Calculated properties

| Crystal | Symmetry | Case | Method | Remark | Result |
|---|---|---|---|---|---|
| TiBr4···HCOOH precursor complex on the gas-phase protolysis pathway to Ti(HCOO)Br3 + HBr | - | spin-zero state | ωB97X-D3(BJ) | - | Ti–Br distance (bond broken in the reaction) 2.40 angstrom; Mayer bond order of the Ti–Br bond broken in the reaction 0.96; H–O distance (bond broken in the reaction) 0.99 angstrom; Mayer bond order of the H–O bond broken in the reaction 0.89; d(Ti–O) for the bond formed by the reaction 2.19 angstrom; Mayer bond order (MBO) of the Ti–O bond created during the reaction 0.29 |
| CH3N(CH2)NH2* → CH3NCH2* + NH2* on the Mo/N-terminated β-Mo2N(001) surface | - | - | r2SCAN+rVV10//rev-vdW-DF2 | not checked against measurements | ΔE_r (each adsorbed species calculated separately) -2.03 eV |
| a-SiO2 (4.1 OH/nm²) | - | reaction C6H4N3* + H2O → benzotriazole + OH* at a full inhibitor layer of benzotriazole (bound by benzotriazole + OH* → C6H4N3* + H2O; 2.1 per nm²), simulation cell cross-section 1.45 nm² | rev-vdW-DF2//r2SCAN+rVV10 | r2SCAN+rVV10 missed its lab check on layers' densities and losses; a higher saddle may lie on the way; one patch of a glass that a learned potential made; the slab has a lower form | transition-state energy relative to the adsorbed state 0.67 eV; transition-state level, with the zero of energy at the separated reactants 0.02 eV |
| cubic AlCo | Pm-3m, No. 221 | suspended 0.64 nm diameter [111]-oriented nanowire, 14-atom Al7Co7 repeat unit | r2SCAN on rescaled PBEsol geometries | - | N(E_F) 0.314 states/(eV atom) |
| bare Cu(111) | - | Cl atom (bonded to Al) of intact adsorbed AlCl, coverage 1.14 per nm² | RPBE ΔSCF on r2SCAN+rVV10 geometries | not checked against measurements | core-level Cl 2p3/2 binding-energy shift (relative to Cl bonded to Al in gaseous aluminium monochloride, after adding the adsorbate-free surface's work function) -1.68 eV |
| an isolated pair of neutral Ge and Rb atoms | - | lowest electronic state found, relative to the separate atoms | scalar-relativistic CCSD(T) | not checked against measurements | pair potential V(r) at r = 2.6 Å -0.668 eV |
| reaction MoCp(CO)2(NO)(g) + 11/3 O3(g) → Mo(s) + 7 CO2(g) + 5/2 H2(g) + 1/2 N2(g) | - | - | ωB97M-V with measured sublimation enthalpies | this method missed its lab check | heat of reaction at 298 K (ΔH) -33.36 eV |
| cubic Si | Fd-3m, No. 227 | positive (interstitial-type) Frank partial with an K interstitial, Burgers vector 1/3⟨111⟩, line along ⟨110⟩, fault plane (111), core structure: 5/7 ring, with every atom fourfold, one defect per 15.4 Å of line | dielectric-dependent r2SCAN hybrid on r2SCAN geometries | the same calculation in r2SCAN missed its lab check | binding energy to the dislocation (positive = attractive) for a mid-gap Fermi level, charge state 0 at the core and +1 in the bulk 2.98 eV |
| 1T-TiS2 monolayer, free-standing, with adjacent upper-face and lower-face S vacancies at minimum separation and one Ga atom | - | at its adsorption site | r2SCAN+rVV10 | - | Bader charge on the Ga atom 0.70 e; shortest Ga–S interatomic distance 2.60 angstrom |
| amorphous HfO2 layer between (001)-oriented Ti3AlC electrodes | - | O atom (bonded to 3 Hf at 2.06 to 2.07 Å; 2.4 Å from the defect's centre; 3.9 Å into the amorphous HfO2 from the electrode's outer plane) at an O vacancy (1.8 Å into the amorphous HfO2 from the electrode's outer plane) in a stack | PBEsol ΔSCF on r2SCAN geometries | atoms' shifts narrowly missed their lab check; one small model of the interface; the stack's own moments are left out; the shift's zero is unsure by a few tenths of an eV | O 1s core-level shift relative to the mean binding energy 3 to 5.5 Å from the metal in defect-free amorphous HfO2 -0.49 eV; O 1s binding energy shift due to initial-state effects, taking as reference the mean line 3 to 5.5 Å from the metal in the defect-free amorphous HfO2 layer -0.41 eV; final-state (screening) contribution to the O 1s binding-energy shift with respect to the mean peak position 3–5.5 Å from the metal in amorphous HfO2 without the defect -0.08 eV |
| isolated neutral Tl–Tl diatomic system | - | lowest electronic state found, unrestricted calculation | scalar-relativistic r2SCAN | - | ⟨S^2⟩ at 1.6 Å separation 2.01; ⟨S^2⟩ at 1.8 Å separation 2.01; ⟨S^2⟩ at 2 Å separation 2.01; ⟨S^2⟩ at 2.2 Å separation 2.01; ⟨S^2⟩ at 2.4 Å separation 2.01; ⟨S^2⟩ at 2.6 Å separation 2.01 |
| the reaction CH2CH* → C2H2* + H* on Al/Ir-terminated IrAl(110) | - | - | optB88-vdW//rev-vdW-DF2 | the same calculation in rev-vdW-DF2 missed its lab check | forward barrier E_a,fwd, referenced to the adsorbed reactant 0.55 eV |
| cubic CoSi2 | Fm-3m, No. 225 | fluorite phase, relaxed tensile test along [100], constant confining pressure of 8 GPa, σ and ε referenced to the hydrostatically compressed crystal | DFT-r2SCAN | run without spin, though a magnetic state lies lower at the highest stress; past the first instability in r2SCAN | stiffness of the softest long-wavelength acoustic mode at a tensile strain of 15% -0.6 GPa; stiffness of the softest long-wavelength acoustic mode at a tensile strain of 17.5% -9.6 GPa; stiffness of the softest long-wavelength acoustic mode at a tensile strain of 20% -27.1 GPa; stiffness of the softest long-wavelength acoustic mode at a tensile strain of 32.5% 42.0 GPa; stiffness of the softest long-wavelength acoustic mode at a tensile strain of 50% 7.0 GPa |
| wurtzite GaN | P63mc | interstitial Ti, charge +1, spin 3/2, about C3v symmetry, nucleus: Ga with 4 N at 1.94 to 1.95 Å, 5.63 Å from the atom with the most spin, mean of 3 alike | DFT-HSE06 | the ground state is unsure; the isotropic part lacks core polarization | Fermi contact term for ⁶⁹Ga 2.89 MHz; b(⁶⁹Ga) (axial hf term, A∥ = a + 2b) 0.14 MHz |
| orthorhombic Hf0.5Zr0.5O2 sandwiched between W(001) electrodes | - | W atom (bonded to 13 W at 2.65 to 3.29 Å and 1 Hf at 3.47 Å; 1.4 Å into the electrode from the electrode's outer plane that the polarization points towards) in a stack | DFT-r2SCAN | one small model of the interface | ground-state QTAIM charge of W 0.04 e |
| the reaction TiCpCl3* + Al* → TiCpCl2* + AlCl* on Al-terminated Al3Ti(110) | - | - | harmonic transition-state theory on r2SCAN+rVV10//rev-vdW-DF2 | the same calculation in rev-vdW-DF2 missed its lab check on barriers; may include the slab's own magnetism; a lower path, on which other bonds change too, may exist; a lower minimum lies just before the saddle | log10 of the forward rate coefficient in s⁻¹ per surface site at 200 °C, for unit coverages of the reactants 5.8; log10 of the forward rate coefficient in s⁻¹ per surface site at 300 °C, for unit coverages of the reactants 6.9; log10 of the forward rate coefficient in s⁻¹ per surface site at 400 °C, for unit coverages of the reactants 7.6 |
| the gas-phase ion-pair formation e⁻ + Ti(tBu)Cl3 → TiCl3⁻ + tBu⁺ + e⁻ | - | - | B2GP-PLYP-D3(BJ)//ωB97X-D3(BJ) | not checked against measurements | E_th (thermochemical, 0 K) 6.90 eV |
| amorphous InGaZnO4 | - | O atom (bonded to 2 In, 1 Ga and 1 Zn; 3.26 Å from the defect) at an O vacancy (charge +2; the missing O was bonded to 1 In, 1 Ga and 1 Zn; nearest metals Zn at 2.3 Å, In at 2.6 Å, Ga at 2.7 Å, Zn at 3.2 Å and In at 3.4 Å) | DFT-r2SCAN | such values missed their lab check; a learned potential made the glass | electric quadrupole coupling constant C_Q of the O-17 nucleus -1.38 MHz; quadrupole asymmetry parameter η 0.10 |
| bare AlN (10-10) substrate | - | Al atom (bonded to 3 Cl, and to 2 N and Al of the surface) of intact adsorbed AlCl3, surface concentration Γ = 1.08 nm⁻² | PBEsol ΔSCF on r2SCAN+rVV10 geometries | not checked against measurements; at best metastable, as a reacted form is lower | Al 2p3/2 CLS relative to Al coordinated to 3 Cl in an isolated AlCl3 molecule -2.41 eV |
| SiO2/GaN stack with interfaces on the polar GaN faces | - | O vacancy (charge +2; 3.6 Å into the amorphous SiO2 from the interface at the Ga face (0001) of GaN; nearest its centre are O at 2.3 Å, O at 2.5 Å and Si at 2.5 Å) in a stack | PBEsol on HSE06 geometries | atoms' shifts narrowly missed their lab check; one small model of the interface; atoms move off their sites | defect-induced initial-state ΔE_B(Si 2p) for one atom at a distance of 3.2 Å from the defect center 2.04 eV; defect-induced initial-state ΔE_B(O 1s) for one atom at a distance of 3.2 Å from the defect center 1.13 eV; initial-state O 1s BE shift due to the defect for the atom with the lower of 2 distinct values 3.4 Å from its center 1.26 eV; defect-induced O 1s BE shift without final-state effects (one atom 3.4 Å from the defect center, higher signed value of the 2 site types there) 1.78 eV; defect-induced initial-state ΔE_B(O 1s) for one atom at a distance of 3.5 Å from the defect center 0.57 eV |
| the gas-phase dissociative ionization e⁻ + GeF(NH2)3 → Ge(NH2)3⁺ + F + 2 e⁻ | - | - | ωB97M-V//ωB97X-D3(BJ) | not checked against measurements | E_th (thermochemical, 0 K) 11.63 eV |
| the gas-phase abstraction Nb((CH3)3CN)(N(CH3)2)3 + H → Nb(CH3C(CH2)(CH3)N)(N(CH3)2)3 + H2 | - | - | PW6B95-D3(BJ)//ωB97X-D3(BJ) | the same calculation in ωB97M-V missed its lab check on transition metals' reaction enthalpies | H(products) − H(reactants) at 298 K -0.9 kJ mol⁻¹ |
| AlF3 adsorbed on Ir(111) | - | - | RPBE//rev-vdW-DF2 | the same calculation in rev-vdW-DF2 missed its lab check | surface binding energy of the adsorbate, E_b (negative if bound) -0.48 eV; formation energy referenced to solid Al and gas-phase HF and H2 -3.99 eV |
| gaseous butylamine (BuNH2) | - | C atom (bonded to 2 H, N and C), one molecule in free space | PBEsol ΔSCF on r2SCAN+rVV10 geometries | - | C 1s XPS binding energy on the vacuum scale with single-line experimental calibration 291.30 eV; C 1s CLS relative to C coordinated to 4 H in an isolated CH4 molecule 0.46 eV |